Simulation summary

Within GGA-PBEsol, a substitutional Mg impurity at the Bi site (Mg_Bi) (6-fold site) in LaBi2FeO6 (space group R3, no. 146) (substitution level 1/8) is found to have a M_tot per cell of 19 μB and a maximum spin magnetic moment on a single atom of 3.916 μB.
MgCdIn4O8 (space group F-43m) was studied in revPBE+D3(BJ), where its formation energy from the elements equals -1.58 eV/atom.
Within GGA-PBE, the (1 0 0) face of In5P2As2Sb (space group Imm2, no. 44) (d_slab = 6.6 Å) is found to have a γ_surf of 0.49 J m⁻².
CdSn2O3 (space group C2/m, no. 12) was studied in GGA-PBE, where its minimum interatomic distance equals 2.157 angstrom.
Within HSE, a sheet of Al2SeS (remark: doubtful) is found to have an IP of 6.56 eV.
Rb2KAsCl6 (space group Fm-3m, no. 225) was studied in r²SCAN, where its crystallographic density D_x equals 2.604 g/cm³, its mean nearest-neighbour distance equals 2.800 angstrom, its lattice parameter a equals 10.83 angstrom and its mean nearest-neighbour (NN) separation for chlorine equals 2.486 angstrom.
GaInSb2 (space group Cm, no. 8) was studied in rev-vdW-DF2, where its near-Fermi-level density of states (DOS, window half-width ≈ 0.4 eV) equals 0.423 states/eV per atom.
Within LDA, Ru3Rh2Al5 (space group C2/m, no. 12) (remark: doubtful) is found to have a near-Fermi-level density of states (DOS, window half-width ≈ 0.4 eV) of 0.448 states/eV per atom.
Within optB88-vdW, WSiC2 (space group R3m, no. 160) is found to have a near-Fermi-level density of states (DOS, window half-width ≈ 0.4 eV) of 0.404 states/eV per atom.
Within LDA, cobalt diiodide (space group P-3m1, no. 164) is found to have a near-Fermi-level density of states (DOS, window half-width ≈ 0.2 eV) of 0.890 states/eV per atom, a Fermi-surface average of v_F of 2.286 10⁵ m/s, a spin polarization near E_F of 86.80 % and a maximum spin magnetic moment on a single atom of 0.850 μB.
Within PET-MAD-S 1.6 (machine-learned potential), L12 PdAu3 is found to have a Debye temperature Θ_D from the average sound velocity of 170.4 K.
The (0 1 0) face of beta-TaNO (d_slab = 7.5 Å) was studied in HSE06@PBE, where its IP equals 3.96 eV.